Calculated properties

When a (010) slab of HgZnS2 in Pmc2_1, no. 26 (film thickness 13.8 Å) is calculated with r2SCAN+D3(BJ)-ATM, the ionization energy is 5.9 eV.

We ran r2SCAN+D3(BJ) on an isolated sheet of AgP2BiSe6 in R-3, no. 148 (1-layer) (remark: doubtful) and found that its ionization energy is 5.8 eV.

When an isolated sheet of AgS2 in Fmmm, no. 69 (1-layer) is calculated with r2SCAN+rVV10, the ionization energy is 5.8 eV.

When a (101) slab of Li4SSe in P4/mmm, no. 123 (film thickness 6.7 Å) is calculated with PBEsol, the ionization energy is 4.6 eV.

We ran mTASK on an isolated sheet of ScTeI in Pmmn, no. 59 (1-layer) and found that its ionization energy is 5.5 eV.

When the (100) surface of SrMg2O3 in Immm (8.3 Å film) is calculated with HSE06, the ionization energy is 5.0 eV.

When the (10-10) surface of CdSnS2 in P63mc (14.1 Å film) is calculated with r2SCAN (remark: doubtful: the cells may differ in a second way, such as a distortion that only some of them made, so their differences needn't come from the stated change), the ionization energy is 5.1 eV.

We ran SCAN on the (111) surface of C in Fd-3m (4.1 Å film, hydrogen-capped) and found that its ionization energy is 4.2 eV.

We ran PBEsol on a (010) surface slab of PbS2 (around 10 angstroms thick, outermost lead swapped out for tin) and found that its ionization energy is 4.4 eV.

When a (010) slab of Sc3InN4 in Pmmn, no. 59 (film thickness 11.3 Å) is calculated with PBEsol, the ionization energy is 3.9 eV.

When a (11-20) slab of Mn2SnF6 in P-31m, no. 162 (film thickness 11.1 Å) is calculated with PBEsol, the ionization energy is 4.8 eV.

When a (100) slab of MgCdSSe in Pmn2_1, no. 31 (film thickness 4.2 Å) is calculated with r2SCAN, the ionization energy is 6.5 eV.